{"compound": "Y4Si3Ge", "space_group": "Cm", "method": "r²SCAN+rVV10", "computed band gap E_g [eV]": 0.00}
{"compound": "Mg2SiTe2Se2", "space_group": "Fmm2", "method": "r²SCAN+D4", "computed band gap E_g [eV]": 2.41}
{"compound": "PtCu3", "space_group": "Cmmm", "method": "HISS", "computed band gap E_g [eV]": 0.00, "expt.": "PtCu3 (disordered fcc (A1), Fm-3m): band gap = 0 eV (metallic, no gap)"}
{"compound": "Cd4Co", "space_group": "I4/m", "system": "(001) plane strained biaxially by +0.75%", "method": "HSEsol", "computed band gap E_g [eV]": 0.00}
{"compound": "SrLuCo4Ge4", "space_group": "Cmmm", "method": "DFT-PBEsol", "computed band gap E_g [eV]": 0.00}
{"compound": "WNi4", "space_group": "I4/m", "method": "DFT (LDA)", "computed band gap E_g [eV]": 0.00}
{"compound": "Hf3Se2", "space_group": "I4/mmm", "system": "+1.5% uniaxial deformation along [110], cell otherwise fixed", "method": "r²SCAN-L", "computed band gap E_g [eV]": 0.00}
{"compound": "BeGaAlSe4", "space_group": "I-4", "system": "(001) plane strained biaxially by +0.8%", "method": "hybrid DFT (HSE06)", "computed band gap E_g [eV]": 2.72}
{"compound": "TaNS", "space_group": "C2/m", "method": "DFT (r2SCAN)", "computed band gap E_g [eV]": 1.29}
{"compound": "Sn3Si", "space_group": "P-4m2", "method": "DFT (r2SCAN)", "computed band gap E_g [eV]": 0.00}
{"compound": "Bi2Cl2I3Br", "space_group": "P1", "method": "HLE16", "computed band gap E_g [eV]": 2.91}
{"compound": "Pb3MgSe2Te2", "space_group": "R3m", "system": "(10-10) plane strained biaxially by -1%", "method": "hybrid DFT (HSE06)", "computed band gap E_g [eV]": 0.91}